1. HfO2 in Pca21, Zr on Hf's site next to a vacancy of O, charge +1, spin 1/2, on the O site with 3 Hf at a mean 2.10 Å, about C1 symmetry, nucleus: O with 4 Hf at 2.09 to 2.34 Å, 4.46 Å from the atom with the most spin: HSE06 (remark: the electron may be partly the host's own) isotropic ¹⁷O hyperfine coupling a -12.9 MHz, axial ¹⁷O hyperfine coupling b (A∥ = a + 2b) -4.03 MHz, net spin on the atom (in its Voronoi cell) 0.064 electrons, net s spin on the atom (in its PAW sphere) 0.001 electrons, net p spin on the atom (in its PAW sphere) 0.016 electrons
2. ordered Hf0.5Zr0.5O2 in Pc, N–La complex (N_{O}–La_{Zr}), polar orthorhombic phase, Hf and Zr in alternate (001) planes, charge +1, spin 1/2, on the O site with 2 Hf and 2 Zr at a mean 2.19 Å, about C1 symmetry, nucleus: O with 2 Hf at 2.15 to 2.36 Å and 2 Zr at 2.20 to 2.36 Å, 2.54 Å from the atom with the most spin: HSE06 isotropic ¹⁷O hyperfine coupling a -16.8 MHz, axial ¹⁷O hyperfine coupling b (A∥ = a + 2b) -7.18 MHz, quadrupole coupling eQVzz/h of ¹⁷O -0.58 MHz, field-gradient asymmetry η 0.32, net spin on the atom (in its Voronoi cell) 0.041 electrons, net s spin on the atom (in its PAW sphere) 0.002 electrons
3. rocksalt MgO, vacancy–Ga complex (v_{O}–Ga_{Mg}), charge 0, spin 1/2, about C4v symmetry, nucleus: O with 6 Mg at 2.10 to 2.11 Å, 4.51 Å from the atom with the most spin, mean of 4 alike: DD-PBE0 on HSE06 geometries isotropic ¹⁷O hyperfine coupling a -28.5 MHz, axial ¹⁷O hyperfine coupling b (A∥ = a + 2b) -2.99 MHz, net spin on the atom (in its Voronoi cell) 0.023 electrons
4. monoclinic Ga2O3, Sn–C complex (Sn_{Ga}–C_{O}), charge 0, spin 1/2, on the Ga site with 6 O at a mean 2.00 Å and the O site with 3 Ga at a mean 1.87 Å, about Cs symmetry, nucleus: O with 3 Ga at 1.84 to 1.97 Å, 2.95 Å from the atom with the most spin: r2SCAN on HSE06 geometries (remark: this charge is never the stable one; in a test radical the isotropic part was over 25% off the all-electron value) isotropic ¹⁷O hyperfine coupling a -16.1 MHz, axial ¹⁷O hyperfine coupling b (A∥ = a + 2b) -5.48 MHz
5. baddeleyite (ZrO2), H–La complex (H_{i}–La_{Zr}), charge +1, spin 1/2, about C1 symmetry, nucleus: O with 3 Zr at 2.15 to 2.25 Å and 1 La at 2.41 Å, 4.48 Å from the atom with the most spin: HSE06 (remark: a lower, rearranged state exists) isotropic ¹⁷O hyperfine coupling a -3.12 MHz, axial ¹⁷O hyperfine coupling b (A∥ = a + 2b) -1.98 MHz, quadrupole coupling eQVzz/h of ¹⁷O 0.91 MHz, field-gradient asymmetry η 0.44, net spin on the atom (in its Voronoi cell) 0.011 electrons, net p spin on the atom (in its PAW sphere) 0.010 electrons
6. alpha-Al2O3 in R-3c, Si on Al's site next to Si on Al's site, charge +1, spin 1/2, about C1 symmetry, nucleus: O with 3 Al at 1.80 to 1.91 Å, 2.3 Å from the atom with the most spin: PBEsol on HSE06 geometries (remark: this charge is never the stable one) isotropic ¹⁷O hyperfine coupling a -89.4 MHz, axial ¹⁷O hyperfine coupling b (A∥ = a + 2b) -10.8 MHz, quadrupole coupling eQVzz/h of ¹⁷O 2.03 MHz, net spin on the atom (in its Voronoi cell) 0.082 electrons
7. rutile GeO2, As at the Ge position (As_{Ge}), charge 0, spin 1/2, about D2h symmetry, nucleus: O with 3 Ge at 1.88 to 1.89 Å, 4.35 Å from the atom with the most spin, mean of 2 alike: r2SCAN on HSE06 geometries (remark: this charge is never the stable one; in a test radical the isotropic part was over 25% off the all-electron value) isotropic ¹⁷O hyperfine coupling a -20.6 MHz, axial ¹⁷O hyperfine coupling b (A∥ = a + 2b) -1.90 MHz
8. wurtzite ZnO in P6_3mc, Ga–Cu complex (Ga_{Zn}–Cu_{Zn}), charge +1, spin 1/2, about C1 symmetry, nucleus: O with 1 Ga at 1.84 Å, 2 Zn at 2.01 Å and 1 Cu at 2.20 Å, 2.2 Å from the atom with the most spin: PBEsol on HSE06 geometries isotropic ¹⁷O hyperfine coupling a 3.96 MHz, axial ¹⁷O hyperfine coupling b (A∥ = a + 2b) 0.82 MHz, quadrupole coupling eQVzz/h of ¹⁷O -2.54 MHz, net spin on the atom (in its Voronoi cell) 0.004 electrons
9. rutile (TiO2), Fe at the Ti position (Fe_{Ti}), charge -1, spin 5/2, about D2h symmetry, nucleus: O with 2 Ti at 1.90 to 1.92 Å and 1 Fe at 2.00 Å, 2.0 Å from the atom with the most spin, mean of 4 alike: r2SCAN on HSE06 geometries (remark: in a test radical the isotropic part was over 25% off the all-electron value) isotropic ¹⁷O hyperfine coupling a -12.2 MHz, axial ¹⁷O hyperfine coupling b (A∥ = a + 2b) -2.17 MHz